B-Ta2O5 (#15) by DFT-HSE06 → calculated band gap 4.6 eV [expt.: Ta2O5 (phase not stated): band gap = 4.0 eV (approximate)]
tetragonal strontium zinc antimonide (SrZnSb2) (#129), neutral vacant antimony site (8-fold site), supercell size: 32 atoms, reference: pure elements by DFT-HSE06 (remark: doubtful: it includes the strain energy of another functional's geometry) → formation energy 1.3 eV
wurtzite-stannite Ag2HgSnSe4, indium-on-silver substitution, on 1 of 8 sublattice sites by DFT-r2SCAN → lattice constant a 8.581 Å, lattice constant b 7.647 Å, lattice constant c 6.965 Å, mean distance from the doped site to its 4 nearest neighbours 2.617 Å, change in volume per atom 1.253 %
tetragonal Ti3RhZn2 intermetallic (#99), (110)-oriented surface, 6.6 Å thick film by DFT-PBEsol → density of states within about 0.2 eV of the Fermi level 1.232 states/eV per atom
MgScSe2 (R3m), Cl substituting for Se (site 1 of 2), 1 in 14 by DFT-PBEsol → substitution energy 0.4 eV
Zr3S2Se4 (C2/m), sheet, 2 layers by r2SCAN+D3(BJ) → hole mass (harmonic mean over directions) 0.213 m_e
CoTeI (Pmmn), sheet, 2 layers by r2SCAN+rVV10 → mean distance to the nearest neighbour 2.549 Å, height between the outermost atoms 14.20 Å, mean spacing of the layers 8.347 Å
cubic barium scandium lead oxide (Ba2ScPbO6) (#225), neutral vacant barium site, cell size N_atoms = 30 by DFT-PBEsol → density of states within about 0.4 eV of the Fermi level 0.891 states/eV per atom